First-principles data

crystal & space group & system & theory & G0W0 hole effective mass along the lightest direction [m_e] & G₀W₀ quasiparticle hole mass in the direction of largest mass [m_e] & assured m*$_{DOS}$,h (G₀W₀) [m_e] & G0W0 Fermi surface complexity factor for holes & assured N$_{v}$*K* for holes from single-shot GW \\
\hline
CaMg$_{2}$N$_{2}$ & P$\bar{3}$m1 & start: r²SCAN, carriers: holes & G0W0 from r²SCAN & 0.55 & 2.47 & 1.81 & 2.0 & 2.0 \\
AgMg$_{2}$GaS$_{4}$ & Pmn2$_{1}$ & start: r²SCAN, carriers: holes & G0W0 from r²SCAN & 1.74 & 4.25 & 4.21 & 4.0 & 1.9 \\